When a Si dangling bond (backed by one Ge, one O and one Si) with added F near the interface of HfO2/SiO2 on Si0.75Ge0.25(001) strained to Si (0.6 Å into the Si0.75Ge0.25 from interface 1, the upper (001) face of Si0.75Ge0.25 against SiO2) is calculated with HISS (remark: one site in one model; shallow levels aren't counted; a lower structure may be missing), the q (E_VBM ≤ E_F ≤ E_CBM, Si0.75Ge0.25) is 0.00 e.
We ran DFT-r2SCAN on an O vacancy near the SiO2/Si0.75Ge0.25(110) interface, Si0.75Ge0.25 coherently strained to Si (a-SiO2 side, 4.7 Å from interface 2, site with 2 Si nearest neighbors) (remark: one site in one model; shallow levels aren't counted) and found that its q (E_VBM ≤ E_F ≤ E_CBM, Si0.75Ge0.25) is 0.00 e.